First-principles data

Calculations on Al3 As3 Ga1 Sb1 (Cm, #8) with DFT-r2SCAN yield an enthalpy of formation of -0.5 eV/atom. With DFT (LDA), we obtain for WTe2 (Pmn21) (remark: doubtful: it includes the strain energy of another functional's geometry) an enthalpy of formation of -0.1 eV/atom. Measurements on WTe2 (Pmn21) find a formation enthalpy of -38 kJ/mol (single crystal, 298.15 K, fluorine combustion calorimetry). Calculations on Sn5SiGe4 (Cm) with DFT-PBEsol yield an enthalpy of formation of 0.1 eV/atom. Calculations on N1 Sc2 Sn1 (R-3m, #166) with DFT-HSE06 (remark: doubtful: it includes the strain energy of another functional's geometry) yield an enthalpy of formation of -1.4 eV/atom. Calculations on Ag5 Ca1 Mg1 (I-4m2, #119) with DFT (LDA) (remark: doubtful: it includes the strain energy of another functional's geometry) yield an enthalpy of formation of -0.2 eV/atom. Calculations on Sr4As2Te (Fd-3m) with DFT-HSE06 yield an enthalpy of formation of -1.4 eV/atom. Calculations on ordered Hf0.5Ti0.5Te (P-62m, #189) with DFT-HSE06 yield an enthalpy of formation of -0.8 eV/atom. Calculations on sodium wolframate (Na2WO4) (R-3, #148) with DFT-PBEsol yield an enthalpy of formation of -2.1 eV/atom. Measurements on Na2WO4 (Fd-3m) find a formation enthalpy of -370.2 kcal/mol (298 K). With r2SCAN+SOC, we obtain for ScPt2Zn2Ga2 (R-3m) (remark: doubtful: it includes the strain energy of another functional's geometry) an enthalpy of formation of -0.7 eV/atom. With optB86b-vdW, we obtain for a 2D slab of Re1 Se4 W1 (Pmmn, #59) (1 layer) (remark: doubtful: it includes the strain energy of another functional's geometry) an enthalpy of formation of -0.2 eV/atom. With mBEEF, we obtain for Al4 Ba1 Ca1 Se4 Te4 (C222, #21) an enthalpy of formation of -1.2 eV/atom. With DFT-HSE06, we obtain for Ba2LaRuS3O3 (Fmm2) (remark: doubtful: it includes the strain energy of another functional's geometry) an enthalpy of formation of -1.9 eV/atom. Calculations on Al2 O11 Si3 Sn1 (P1, #1) with SevenNet-l3i5+D3(BJ) (machine-learned potential) yield an enthalpy of formation of -2.6 eV/atom. Calculations on Zr6MnZn5 (Immm) with SevenNet-0 (machine-learned potential) yield an enthalpy of formation of -0.2 eV/atom. Calculations on Ag3 As1 Cs3 P1 (R3m, #160) with DFT-PBEsol yield an enthalpy of formation of -0.3 eV/atom. Calculations on Ag1 Mo5 (P2/m, #10) with DFT-r2SCAN yield an enthalpy of formation of 0.2 eV/atom.